crystal, system, method, remark, absolute difference in defect energy between the two domains [eV]
Al substituting for Zr at the 180° domain wall on (100) in ferroelectric orthorhombic (Pca2_1) ZrO2, "wall without tetragonal-mode reversal or polar-layer shift, one q = -1 defect per 51 Å² of wall, located at (0, 0, 0) in the non-polar parent cell", LDA on r2SCAN+rVV10 geometries, "not checked against measurements; uncorrected for its images' field, which can attract the wall", 0.007
wurtzite AlN with La replacing Al at the 180° domain wall on (10-10), "IDB*-type inversion domain wall (zigzag), defect in the 0 charge state, areal defect density 1/185 Å⁻²", HSE06 on r2SCAN+rVV10 geometries, not checked against measurements, 0.000